{"compound": "Si3C", "space_group": "P-4m2", "system": "+0.8% biaxial strain parallel to (001)", "method": "GFN1-xTB (tight binding)", "cell volume per atom [Å^3/atom]": 16.2}
{"compound": "HgP2", "space_group": "Pna21", "method": "r2SCAN meta-GGA", "a-axis lattice constant [angstrom]": 9.870, "b-axis lattice constant [angstrom]": 5.444, "lattice parameter c [angstrom]": 5.152, "theoretical density [g/cm^3]": 6.299, "mean nearest-neighbour (NN) spacing [angstrom]": 2.287}
{"compound": "NiAl5", "space_group": "C2/m", "method": "PBEsol+DMFT", "maximum dynamically screened moment of a d shell in the paramagnetic state [μB]": 0.057, "max. instantaneous d moment [μB]": 0.999, "ratio of the quasiparticle effective mass to the band mass": 1.082}
{"compound": "NiAgTe", "space_group": "P4/nmm", "system": "cell parameters taken from NiCuTe", "method": "GGA-PBEsol", "theoretical band gap [eV]": 0.00}